Calculated properties

Task: estimate the hybrid DFT (HSE06) result for the point defect P_{Ga}× (next to 4 Sb) in In2Ga2PSb3 [Amm2] (32-atom supercell).
Answer: calculated occupied-unoccupied gap 0.000 eV

Task: estimate the MACE-MPA-0 (machine-learned potential) result for VTaNbC3(1 1 0) surface [I4mm] (film 4.4 angstroms in thickness).
Answer: specific surface energy 1.78 J m⁻²

Task: estimate the DFT (r2SCAN) result for the point defect v_{Al}× (site 2 of 3) in FeIr4Al3 [P4/mmm] (32-atom supercell).
Answer: average outward displacement of the defect's nearest neighbors -0.004 Å and largest atomic shift in the host crystal 0.056 Å

Q: What does r2SCAN+D3(BJ) give for the point defect P_{S} (6-fold site) in ikunolite (Bi4S3) (substituted fraction x = 1/12)?
A: The a-axis length is 4.114 Å, the length of lattice vector c is 40.51 Å, the mean dopant-site bond length (CN = 6) is 2.923 Å and the ΔV_atom/V_atom is -0.856 %.

Task: estimate the vdW-DF2 result for ordered Sn0.6Si0.2Ge0.2 [R3m] (remark: doubtful: it includes the strain energy of another functional's geometry).
Answer: energy relative to the composition-weighted average of Sn3Ge2 and Sn3Si2 in their R3m forms 6.578 meV per atom

Task: estimate the PET-MAD-S 1.6 (machine-learned potential) result for Zr6Ru5Pd [Immm].
Answer: lowest Γ-point phonon frequency excluding acoustic modes (imaginary reported as negative) 83.85 cm^-1

Q: What does DFT (PBEsol) give for CuAlF6 [R-3]?
A: The magnetization M is 0.25 μ_B/atom.

Task: estimate the DFT (r2SCAN) result for Cu2InAlS4(1 0 0) surface [I-42m] (film 8.1 angstroms in thickness).
Answer: CBM depth below vacuum 4.21 eV

Task: estimate the DFT (r2SCAN) result for the point defect Te_{B} in Ni2B (dinickel boride) [I4/mcm] (substituted fraction x = 1/8).
Answer: density of states within about 0.4 eV of the Fermi energy 0.572 states/eV per atom

Q: What does DFT-LDA give for Bi2AsS(11-20) surface [R-3m] (film 4.0 angstroms in thickness)?
A: The density of states within about 0.2 eV of the Fermi energy is 0.368 states/eV per atom.

Task: estimate the r2SCAN+rVV10 result for Zr2NiS4 [Cm].
Answer: calculated energy band gap 0.15 eV

Q: What does DFT (PBEsol) give for the point defect O_{N} (site 2 of 4) in ordered Sc0.875Ga0.125N [C2/m] (substituted fraction x = 1/24)?
A: The substitution energy is -3.30 eV.